First-principles data

Compound	Symmetry	System	Theory	Al displacement from the ideal lattice site [Å]
beta-Si3N4	P63/m	Al on Si's site, neutral, 1 unpaired electron	DFT (r2SCAN)	0.06